Simulation summary

| Compound | Space group | Case | Functional | Remark | A_iso(²⁹Si) [MHz] | Axial component b of the ²⁹Si hyperfine tensor (A∥ = a + 2b) [MHz] |
|---|---|---|---|---|---|---|
| c-Si | - | substitutional Ag impurity (Ag_Si), charge 0, spin 1/2, about Cs symmetry, nucleus: Si with 4 Si at 2.35 to 2.37 Å, 2.35 Å from the atom with the most spin, mean of 2 alike | DD-PBE0 on HSE06 geometries | not the lowest state that a search found; not HSE06's ground state; may be spin-contaminated; sensitive to the k-mesh; rough, as it's sensitive to the k-mesh; the isotropic part lacks core polarization | 15.2 | 3.08 |
| zinc-blende Si0.5Ge0.5 | - | C interstitial (C_i), an ordered alloy, charge +1, spin 1/2, about C2v symmetry, nucleus: Si with 4 Ge at 2.38 to 2.40 Å, 6.94 Å from the atom with the most spin, mean of 4 alike | r²SCAN on HSE06 geometries | sensitive to the k-mesh; the isotropic part lacks core polarization | -4.50 | -0.14 |
| 4H-SiC | P6_3mc, #186 | B replacing Si (B_Si), 4H polytype, charge 0, spin 1/2, on the hexagonal site of Si, about Cs symmetry, nucleus: Si with 4 C at 1.86 to 1.89 Å, 1.86 Å from the atom with the most spin, mean of 2 alike | hybrid DFT (HSE06) | the isotropic part lacks core polarization | 27.4 | 0.72 |
| sinoite (Si2N2O) | - | complex formed by P replacing Si and a H interstitial (P_Si–H_i), charge +1, spin 1/2, about C1 symmetry, nucleus: Si with 1 O at 1.62 Å and 3 N at 1.72 to 1.74 Å, 2.82 Å from the atom with the most spin | r²SCAN on HSE06 geometries | this charge is never the stable one; the isotropic part lacks core polarization | -1.82 | -0.58 |
| alpha-quartz SiO2 | P3_221, #154 | Ag replacing Si (Ag_Si), charge -2, spin 1/2, about C2 symmetry, nucleus: Si with 4 O at 1.55 to 1.66 Å, 3.34 Å from the atom with the most spin, mean of 2 alike | DD-PBE0 on HSE06 geometries | the isotropic part lacks core polarization | -2.30 | -0.88 |
| beta-Si3N4 | P6_3/m, #176 | Cr replacing Si (Cr_Si), charge +1, spin 1/2, about Cs symmetry, nucleus: Si with 4 N at 1.72 to 1.76 Å, 2.96 Å from the atom with the most spin, mean of 2 alike | r²SCAN on HSE06 geometries | the isotropic part lacks core polarization | -23.0 | -1.97 |